Calculated properties

| Compound | Symmetry | Functional | Width of the transparency window above the lowest plasmon [eV] | Bandwidth of hyperbolic dispersion [eV] | C*<sub>ab</sub> | Lightness in CIE L*a*b* colour space | Color coordinate a* | b* component in CIE L*a*b* color space |
|---|---|---|---|---|---|---|---|---|
| Li2Pt3Al6 | Immm | r2SCAN meta-GGA | 0.00 | 0.00 | 72 | 88 | -5 | 71 |
| Ba2AlGeF2 | P63/mmc | r²SCAN+rVV10 | 0.43 | 0.50 | 19 | 61 | 5 | -18 |
| Na<sub>4</sub>SnSb<sub>3</sub> | Pmm2, No. 25 | r²SCAN+rVV10 | 1.85 | 1.09 | 2 | 79 | -2 | 0.00 |
| KPtSi | Pnma | r²SCAN+rVV10 | 0.00 | 0.91 | 24 | 66 | 4 | 24 |
| Pt3CuAl8 | Pm-3m | r2SCAN meta-GGA | 0.00 | 0.00 | 40 | 92 | -8 | 39 |
| BaSbO<sub>3</sub> | Pm-3m, No. 221 | r2SCAN meta-GGA | 1.97 | 0.00 | 54 | 23 | 53 | -8 |
| SrBiI | P4/nmm, No. 129 | r²SCAN+rVV10 | 0.00 | 2.08 | 48 | 77 | 6 | 48 |
| NaLi<sub>3</sub>N | R3m, No. 160 | r²SCAN+rVV10 | 0.36 | 0.97 | 2 | 73 | 0.00 | -2 |
| CsAgCl3 | I4/mmm | r2SCAN meta-GGA | 0.00 | 0.00 | 44 | 47 | 9 | 43 |
| MgPtPb | F-43m | r²SCAN+rVV10 | 0.00 | 0.00 | 46 | 86 | -3 | 46 |
| LiPt<sub>2</sub>Al<sub>4</sub> | R-3m, No. 166 | r2SCAN meta-GGA | 0.00 | 0.00 | 61 | 90 | -11 | 60 |
| Li2NiN | P6/mmm | r²SCAN+rVV10 | 0.00 | 0.61 | 4 | 74 | -1 | 4 |
| half-Heusler MgPdSb | F-43m, No. 216 | r2SCAN meta-GGA | 0.32 | 0.00 | 59 | 51 | 58 | -10 |
| CsNb<sub>3</sub>S<sub>6</sub> | P-31m, No. 162 | r2SCAN meta-GGA | 0.00 | 0.77 | 27 | 56 | 16 | 22 |
| K2Mg2BiSb2 | P4/nmm | r2SCAN meta-GGA | 0.79 | 1.59 | 25 | 43 | 11 | -23 |
| BaP3Th2 | P-3m1 | r²SCAN+rVV10 | 0.42 | 0.00 | 1 | 63 | 1 | 0.00 |
| LiPbSb<sub>2</sub> | P-3m1, No. 164 | r2SCAN meta-GGA | 0.00 | 0.00 | 1 | 96 | 0.00 | 1 |
| O3-sodium titanium disulfide | - | r2SCAN meta-GGA | 0.81 | 0.62 | 8 | 52 | -3 | -8 |
| rock-salt lutetium monotelluride | - | r²SCAN+rVV10 | 0.00 | 0.00 | 39 | 70 | -2 | 39 |
| Li<sub>2</sub>PbBi | Fm-3m, No. 225 | r2SCAN meta-GGA | 0.00 | 0.00 | 1 | 95 | -1 | 1 |
| titanium(III) oxide chloride | Pmmn, No. 59 | r2SCAN meta-GGA | 0.38 | 1.70 | 62 | 69 | 14 | 60 |
| AcTeSe | P4/nmm, No. 129 | r²SCAN+rVV10 | 0.48 | 1.89 | 43 | 65 | 28 | 33 |
| Na2RhSb | F-43m | r2SCAN meta-GGA | 0.00 | 0.00 | 55 | 76 | 7 | 55 |
| LiI<sub>3</sub> | P-62m, No. 189 | r²SCAN+D4 | 1.59 | 4.23 | 0.00 | 68 | 0.00 | 0.00 |